1. monoclinic AlPO4 (aluminum orthophosphate) (space group C2): DD-r²SCANH calculated electronic band gap 11.55 eV; vs lab value: AlPO4 (phase not stated): optical gap 8.1 eV
2. tetragonal NbGaSb (space group P4/nmm): r2SCAN volumetric mass density 8.16 g/cm3, cohesive energy 4.25 eV atom⁻¹, density of states at the Fermi level 0.436 per eV per atom
3. trigonal RbMnReCl7 (space group P3m1): r²SCAN+U max. atomic moment 4.24 Bohr magnetons, spontaneous magnetization 0.00 T, energy of the lowest non-ferromagnetic order relative to the ferromagnetic state -32 meV per magnetic atom
4. rhombohedral MgTi2I6 (space group R-3m): r²SCAN+rVV10 (remark: the magnetic order is undecided) magnetization M 0.00 μ_B/atom
5. tetragonal ErMo2O7 (space group I4/mmm): r2SCAN (remark: 4f moments left out) magnetization M 0.00 μ_B/atom
6. KTlO2 (space group R-3m): r2SCAN calculated minimum direct band gap 1.42 eV
7. tetragonal RbPuO3 (space group I4/mcm): r2SCAN volumetric mass density 7.70 g/cm3, E_hull (compound itself excluded from the hull) 31 meV per atom, cohesive energy 5.27 eV atom⁻¹
8. monoclinic Cu5HgS4 (space group C2): r2SCAN cell volume per atom 17.3 A^3/atom